With DFT (r2SCAN), we obtain for MgBeSn2P4(001) surface (I-4) (remark: may be polar) a surface energy per unit area of 1.0 J m⁻².
With DFT (r2SCAN), we obtain for the (001) surface of MgZnPtO4 (P4122) a surface energy per unit area of 1.7 J m⁻².
Calculations on Ta4AlC3 MAX phase(10-11) surface with DFT (r2SCAN) yield a surface energy per unit area of 2.5 J m⁻².
Calculations on the (31-2) surface of Na7Cd5 (C2/m) with r²SCAN+rVV10 yield a surface energy per unit area of 0.5 J m⁻².
With DFT (r2SCAN), we obtain for Hf8Ni4N(010) surface (Imma) (spin-unpolarized) a surface energy per unit area of 2.3 J m⁻².
With r²SCAN+rVV10, we obtain for Rb2GeP2(130) surface (Ibam) a surface energy per unit area of 0.3 J m⁻².
With DFT (r2SCAN), we obtain for fcc Al(111) surface a surface energy per unit area of 0.9 J m⁻². Experiment gives Al (fcc, Fm-3m) a mean surface energy of 1.1 J/m².
With DFT (r2SCAN), we obtain for Y2FeCo2(001) surface (Immm) a surface energy per unit area of 1.2 J m⁻².
Calculations on Mn5Co6Si(123) surface (Immm) with DFT (r2SCAN) yield a surface energy per unit area of 2.5 J m⁻².
Calculations on SrY2O4(302) surface (Pnma) with DFT (r2SCAN) yield a surface energy per unit area of 1.2 J m⁻².
With DFT (r2SCAN), we obtain for L21 Co2TiSn(221) surface a surface energy per unit area of 2.3 J m⁻².
With DFT (r2SCAN), we obtain for MgGa2SiAs4(110) surface (I-42m) a surface energy per unit area of 0.7 J m⁻².
With DFT (r2SCAN), we obtain for the (01-12) surface of Ba3FeTa2O9 (P-3m1) a surface energy per unit area of 1.0 J m⁻².
With DFT (r2SCAN), we obtain for CuRuO4(311) surface (Cmmm) a surface energy per unit area of 0.6 J m⁻².
Calculations on Ti2TaC(11-2) surface (C2/m) with DFT (r2SCAN) yield a surface energy per unit area of 2.1 J m⁻².
With DFT (r2SCAN), we obtain for Sr4SnN4(111) surface (C2/c) a surface energy per unit area of 0.8 J m⁻².
Calculations on Cd2GeS4(103) surface (I-4) with DFT (r2SCAN) (remark: may be polar) yield a surface energy per unit area of 0.6 J m⁻².
With DFT (r2SCAN), we obtain for Pr3Cu4Si4(121) surface (Immm) a surface energy per unit area of 1.2 J m⁻².
With DFT (r2SCAN), we obtain for Ag7Te2Br3(110) surface (Cmc21) a surface energy per unit area of 0.2 J m⁻².
With DFT (r2SCAN), we obtain for AlAsO3(111) surface (Pnma) a surface energy per unit area of 0.3 J m⁻².
With DFT (r2SCAN), we obtain for ordered ZnTe0.75S0.25(100) surface (P-43m) a surface energy per unit area of 0.5 J m⁻².
Calculations on YMoN3(010) surface (C2/c) with r²SCAN+rVV10 yield a surface energy per unit area of 1.3 J m⁻².
Calculations on FeCo5Al4(105) surface (P4/mmm) with DFT (r2SCAN) yield a surface energy per unit area of 2.4 J m⁻².
With DFT (r2SCAN), we obtain for the (110) surface of Na4TiO4 (P-1) a surface energy per unit area of 0.6 J m⁻².
Calculations on SiSe2(100) surface (I-42d) with r²SCAN+rVV10 yield a surface energy per unit area of 0.8 J m⁻².
Calculations on YCu2P2(10-11) surface (P-3m1) with DFT (r2SCAN) yield a surface energy per unit area of 0.8 J m⁻².
Calculations on the (311) surface of Ba2InNbO6 (Fm-3m) with DFT (r2SCAN) yield a surface energy per unit area of 1.2 J m⁻².
Calculations on Ti5BSb3(0001) surface (P63/mcm) with DFT (r2SCAN) yield a surface energy per unit area of 1.3 J m⁻².
With DFT-PBEsol, we obtain for Ti2Si(112) surface (I4/mcm) a surface energy per unit area of 2.4 J m⁻².
Calculations on the (01-11) surface of Mg4CdTe5 (P3m1) with r²SCAN+rVV10 (remark: perhaps lowered by a distortion) yield a surface energy per unit area of 0.5 J m⁻².
Calculations on Th2Hg(111) surface (I4/mcm) with r²SCAN+rVV10 yield a surface energy per unit area of 1.4 J m⁻².
Calculations on CdGaSbS(11-20) surface (R3m) with r²SCAN+rVV10 yield a surface energy per unit area of 0.6 J m⁻².